Calculated properties

When Zr₂MoAu (space group #123) ([100], [001] shear strain component = +2.25%) is calculated with MS-PBEl, the density of states within about 0.2 eV of the Fermi level is 0.768 states/eV per atom, the mean Fermi velocity is 4.000 10⁵ m/s, the energy relative to the unstrained cell is 0.978 meV/atom and the shear stress is 0.822 GPa.
We ran PET-OMat-S (machine-learned potential) on W₂IrRh (space group #123) and found that its lowest optical phonon at the zone centre (negative if imaginary) is 108.6 cm⁻¹.
When HfMo₅ (space group #123) is calculated with LDA+U+SOC, the theoretical band gap is 0.0 eV.
When ZrGaAl2 (space group I4/mmm) (at 5 GPa) is calculated with MACE-MPA-0 (machine-learned potential), the lowest optical phonon at the zone centre (negative if imaginary) is 78.23 cm⁻¹.
When Mg₂Hg₄Se₅S (space group #8) (+1.5% equibiaxial strain in (100)) is calculated with ωB97X, the theoretical smallest direct gap is 5.228 eV.
We ran vdW-DF-cx on AgYTe2 (space group R3m) and found that its shear modulus (Hill average) is 6.96 GPa, its Young's modulus (Hill average) is 19.50 GPa, its elastic constant C11 is 45.67 GPa, its elastic constant C12 is 32.87 GPa and its elastic constant C13 is 23.63 GPa.
When Sc₃GaO (space group #221) is calculated with GGA-PBEsol, the density of states within about 0.2 eV of the Fermi level is 0.577 states/eV per atom, the shear modulus (Hill average) is 75.01 GPa, the Young's modulus (Hill average) is 184.7 GPa, the elastic constant C11 is 224.6 GPa, the elastic constant C12 is 59.35 GPa and the elastic constant C44 is 70.34 GPa.
When ZnBe₄Se₂Te₃ (space group #119) is calculated with MACE-MPA-0 (machine-learned potential), the bulk modulus is 65 GPa.
We ran PET-OMAD-S (machine-learned potential) on BiCuSeO (space group P4/nmm) (+1.5% biaxial strain in the (001) plane) and found that its energy relative to the unstrained cell is 3.088 meV/atom and its mean in-plane stress, positive in tension is 1.855 GPa.
We ran r²SCAN+SOC on LaSc₂Si₃ (space group #123) (at the lattice parameters of LaSc₂Al₃) and found that its density of states within about 0.2 eV of the Fermi level is 0.816 states/eV per atom.
When ZrAu2In (space group Pmmm) is calculated with vdW-DF3-opt1 (remark: doubtful), the mean Fermi velocity is 5.601 10⁵ m/s.
We ran r²SCAN on ZrHfNbN3 (space group P3m1) (-0.75% biaxial strain in the (0001) plane) and found that its strain normal to the (0001) plane is 0.689 %.